Calculated properties

bare W(110), MoCl5 adsorbed on a full inhibitor layer of hexafluoroacetylacetone (enol) (bound by Hhfac → C5HO2F6* + ½ H2; 2.0 per nm²), 1.48 nm² cell, gas at 10 Pa by transition-state theory on r²SCAN+rVV10 (remark: not checked against measurements; with estimated vibrations) → common logarithm of the fraction of sites occupied by the intact molecule at equilibrium at 400 °C, disregarding reactions 0.0
a-Si$_{3}$N$_{4}$ with an areal density of 4.3 per nm² for NH$_{2}$ and 4.3 per nm² for NH, MoO2Cl2 adsorbed on a full inhibitor layer of trichloro(propyl)silane (bound by Si(nPr)Cl3 + H* → SiC3H7Cl2* + HCl; 2.6 per nm²), less one molecule per cell,, 1.16 nm² cell, gas at 10 Pa by transition-state theory on HSE06-D3(BJ)//r²SCAN+rVV10 (remark: not checked against measurements; one patch of a glass that a learned potential made; the slab has a lower form; with estimated vibrations) → common logarithm of the fraction of sites occupied by the intact molecule at equilibrium at 400 °C, disregarding reactions -8.0
amorphous SiO2 with 4.1 OH per nm², RuO4 adsorbed on a full inhibitor layer of octylphosphonic acid (bound by OctPO3H2 + OH* → PC8H18O3* + H2O; 4.1 per nm²), less one molecule per cell,, 1.45 nm² cell, gas at 10 Pa by transition-state theory on optB88-vdW//r²SCAN+rVV10 (remark: not checked against measurements; one patch of a glass that a learned potential made; the reference layer relaxed to a lower form; the slab has a lower form; with estimated vibrations) → common logarithm of the fraction of sites occupied by the intact molecule at equilibrium at 250 °C, disregarding reactions -6.5
amorphous Al$_{2}$O$_{3}$ surface with an OH density of 7.2 nm⁻², MoO2Cl2 adsorbed on a full inhibitor layer of ethanol (bound by EtOH + OH* → C2H5O* + H2O; 5.4 per nm²), less one molecule per cell,, 1.11 nm² cell, gas at 10 Pa by transition-state theory on rev-vdW-DF2//r²SCAN+rVV10 (remark: not checked against measurements; one patch of a glass that a learned potential made; the slab has a lower form; with estimated vibrations) → common logarithm of the fraction of sites occupied by the intact molecule at equilibrium at 400 °C, disregarding reactions -8.1
pristine TiN(100), tricarbonyl(cycloheptatriene)molybdenum adsorbed on a full inhibitor layer of acetic acid (bound by AcOH → C2H3O2* + ½ H2; 5.6 per nm²), less one molecule per cell,, 1.78 nm² cell, gas at 10 Pa by transition-state theory on r²SCAN+rVV10 (remark: not checked against measurements; with estimated vibrations) → common logarithm of the fraction of sites occupied by the intact molecule at equilibrium at 250 °C, disregarding reactions -4.7
clean ruthenium (0001) surface, bis(ethylcyclopentadienyl)ruthenium adsorbed on a full inhibitor layer of butanethiol (bound by BuSH → C4H9S* + ½ H2; 5.7 per nm²), 1.57 nm² cell, gas at 10 Pa by transition-state theory on optB88-vdW//r²SCAN+rVV10 (remark: not checked against measurements; with estimated vibrations) → common logarithm of the fraction of sites occupied by the intact molecule at equilibrium at 250 °C, disregarding reactions -8.0
amorphous HfO$_{2}$ surface with an OH density of 6.7 nm⁻², H2O adsorbed on a full inhibitor layer of benzenethiol (bound by PhSH + OH* → C6H5S* + H2O; 4.2 per nm²), 1.19 nm² cell, gas at 10 Pa by transition-state theory on HSE06-D3(BJ)//r²SCAN+rVV10 (remark: r2SCAN+rVV10 missed its lab check on layers' densities and losses; one patch of a glass that a learned potential made) → common logarithm of the fraction of sites occupied by the intact molecule at equilibrium at 250 °C, disregarding reactions -3.2
clean copper (111) surface, bis(ethylcyclopentadienyl)ruthenium adsorbed on a full inhibitor layer of pyrrole (bound by pyrrole → C4H4N* + ½ H2; 4.0 per nm²), 1.48 nm² cell, gas at 10 Pa by transition-state theory on optB88-vdW//r²SCAN+rVV10 (remark: not checked against measurements; with estimated vibrations) → common logarithm of the fraction of sites occupied by the intact molecule at equilibrium at 250 °C, disregarding reactions -3.2